Computed values

pyrite-type PdSb2 (110)/orthorhombic In4Te3 (010) interface by r2SCAN+rVV10 → shortest nearest-neighbour distance across the interface 2.66 angstrom, interfacial dipole energy -0.0152 eV
cubic GaP (110)/cubic NaF (100) interface by r2SCAN+rVV10 → work of separation W_sep 0.268 J/m2, shortest nearest-neighbour distance across the interface 1.97 angstrom, interfacial dipole energy 1.86 eV
GaAs/AlAs0.75P0.25 on In0.5625Ga0.4375P(001) by HSE06 with spin–orbit coupling → electron barrier from GaAs into AlAs0.75P0.25 0.00532 eV, hole barrier from GaAs into AlAs0.75P0.25 0.659 eV, calculated band gap of GaAs 1.21 eV, calculated band gap of AlAs0.75P0.25 1.88 eV
orthorhombic MoO3 (100) deposited on rhombohedral NaInSe2 (01-12) by r2SCAN+rVV10 with HSE06 band edges → hole barrier from MoO3 into NaInSe2 -3.07 eV, electron barrier from NaInSe2 into MoO3 -1.65 eV